Computed values

| crystal | symmetry | experiment | functional | result |
|---|---|---|---|---|
| SnSiN$_{2}$ | Cmce | - | r2SCAN, averaged at 300 K | mean hole effective mass m$_{h}$* 1.13 m_0 |
| Sc3Ni2PtBi3 | I-4m2 | - | r2SCAN+rVV10, averaged at 300 K | mean hole effective mass m$_{h}$* 0.36 m_0 |
| BaGaSbO | P6$_{3}$mc | - | r2SCAN, averaged at 300 K | mean hole effective mass m$_{h}$* 0.49 m_0 |
| GeTe | Pnma | GeTe (R3m): hole mass = 0.3 m_e (2e+20 carriers per cm³, density-of-states) | r2SCAN+D4, averaged at 300 K | mean hole effective mass m$_{h}$* 0.29 m_0 |
| SbSeI | Pnma | - | a calculation of effective masses (r2SCAN on HSE06+D3's structure, without spin-orbit coupling) | mean hole effective mass m$_{h}$* 0.94 m_0; electron density-of-states effective mass 0.92 m_0; lowest eigenvalue of the electron effective-mass tensor at the r2SCAN level 0.20 m_0; heaviest principal electron mass 0.83 m_0; vertical energy gap from the conduction band edge to the next band up 0.19 eV; hole DOS mass 3.00 m_0 |
| Y$_{3}$InSb$_{4}$O$_{16}$ | P2 | - | a calculation of effective masses (r2SCAN on HSE06's structure, without spin-orbit coupling) | mean hole effective mass m$_{h}$* 4.59 m_0; electron density-of-states effective mass 0.38 m_0; lightest principal electron mass 0.37 m_0; heaviest principal electron mass 0.42 m_0; vertical energy gap from the conduction band edge to the next band up 1.68 eV; hole DOS mass 5.63 m_0 |
| barium silver selenide (BaAg$_{2}$Se$_{2}$) | Pnma | - | r2SCAN+rVV10, averaged at 300 K | mean hole effective mass m$_{h}$* 0.57 m_0 |
| β-MnS | F$\bar{4}$3m | - | r2SCAN+rVV10, averaged at 300 K | mean hole effective mass m$_{h}$* 3.77 m_0 |
| GeBr2 | R-3m | - | r2SCAN+D4, averaged at 300 K | mean hole effective mass m$_{h}$* 1.39 m_0 |
| AgIn$_{2}$SbBr$_{6}$ | Fm$\bar{3}$m | - | r2SCAN+rVV10, averaged at 300 K | mean hole effective mass m$_{h}$* 0.38 m_0 |
| Sb$_{2}$(AsO$_{4}$)(PO$_{4}$) | P$\bar{1}$ | - | r2SCAN, averaged at 300 K | mean hole effective mass m$_{h}$* 1.15 m_0 |
| cesium indium telluride (CsInTe$_{2}$) | I$\bar{4}$m2 | - | r2SCAN+rVV10, averaged at 300 K | mean hole effective mass m$_{h}$* 1.02 m_0 |
| ZrBrCl$_{4}$ | C2 | - | r2SCAN, averaged at 300 K | mean hole effective mass m$_{h}$* 9.54 m_0 |
| ZnIn2Te4 | I-4 | - | r2SCAN+rVV10, averaged at 300 K | mean hole effective mass m$_{h}$* 0.50 m_0 |
| Ge$_{3}$Te$_{2}$Se | P3m1 | - | r2SCAN+D4, averaged at 300 K | mean hole effective mass m$_{h}$* 0.35 m_0 |
| barium bismuth niobium oxide (Ba$_{2}$BiNbO$_{6}$) | Fm$\bar{3}$m | - | r2SCAN, averaged at 300 K | mean hole effective mass m$_{h}$* 0.37 m_0 |
| CuI | P-3m1 | CuI (F-43m): hole mass = 1.4 m_e (from emission band temperature shift, exciton-electron collision emission) | r2SCAN+rVV10, averaged at 300 K | mean hole effective mass m$_{h}$* 2.24 m_0 |
| lanthanum gallium iodide (LaGa$_{2}$I$_{5}$) | P2$_{1}$/m | - | r2SCAN+rVV10, averaged at 300 K | mean hole effective mass m$_{h}$* 0.55 m_0 |
| inverse spinel NiAl$_{2}$O$_{4}$ | Imma | - | r2SCAN+U, averaged at 300 K | mean hole effective mass m$_{h}$* 1.54 m_0 |
| NaAlS2 | R-3m | - | r2SCAN, averaged at 300 K | mean hole effective mass m$_{h}$* 1.18 m_0 |
| zinc blende CdTe | F$\bar{4}$3m | hole mass = 0.72 m_e | r2SCAN, averaged at 300 K | mean hole effective mass m$_{h}$* 0.596 m_0 |
| cubic CdO2 | Pa-3 | - | r2SCAN, averaged at 300 K | mean hole effective mass m$_{h}$* 1.24 m_0 |
| zinc blende InP | - | hole mass = 0.6 m_e (300 K) | r2SCAN+rVV10, averaged at 300 K | mean hole effective mass m$_{h}$* 0.47 m_0 |
| ZrMo2O8 | C2/m | - | r2SCAN+rVV10, averaged at 300 K | mean hole effective mass m$_{h}$* 3.03 m_0 |
| Th2PON | Amm2 | - | a calculation of effective masses (r2SCAN on HSE06's structure, without spin-orbit coupling) | mean hole effective mass m$_{h}$* 0.56 m_0; electron density-of-states effective mass 0.70 m_0; lightest principal electron mass 0.25 m_0; heaviest principal electron mass 1.98 m_0; vertical energy gap from the conduction band edge to the next band up 0.84 eV; valence-band density-of-states effective mass in r2SCAN 0.95 m_0 |
| lithium hafnium nitride (LiHf$_{2}$N$_{3}$) | Cmce | - | r2SCAN, averaged at 300 K | mean hole effective mass m$_{h}$* 0.759 m_0 |
| Ac$_{2}$GeI$_{2}$ | R$\bar{3}$m | - | r2SCAN+D4, averaged at 300 K | mean hole effective mass m$_{h}$* 0.96 m_0 |
| Li8PbO6 | R-3 | - | r2SCAN, averaged at 300 K | mean hole effective mass m$_{h}$* 2.49 m_0 |
| K$_{2}$Zr(BO$_{3}$)$_{2}$ | R$\bar{3}$m | - | a calculation of effective masses (r2SCAN on HSE06's structure, without spin-orbit coupling) | mean hole effective mass m$_{h}$* 1.84 m_0; electron density-of-states effective mass 1.14 m_0; lightest principal electron mass 0.97 m_0; heaviest principal electron mass 1.79 m_0; vertical energy gap from the conduction band edge to the next band up 0.80 eV; hole DOS mass 3.05 m_0 |
| Rb$_{2}$TlSbI$_{6}$ | I4/m | - | r2SCAN+rVV10, averaged at 300 K | mean hole effective mass m$_{h}$* 0.18 m_0 |
| cadmium phosphide (CdP$_{2}$) | I4$_{1}$22 | - | r2SCAN+rVV10, averaged at 300 K | mean hole effective mass m$_{h}$* 0.56 m_0 |
| SrSnGeO5 | C2/c | - | a calculation of effective masses (r2SCAN on HSE06's structure, without spin-orbit coupling) | mean hole effective mass m$_{h}$* 3.34 m_0; electron density-of-states effective mass 0.35 m_0; lightest principal electron mass 0.34 m_0; heaviest principal electron mass 0.38 m_0; vertical energy gap from the conduction band edge to the next band up 2.73 eV; hole DOS mass 8.24 m_0 |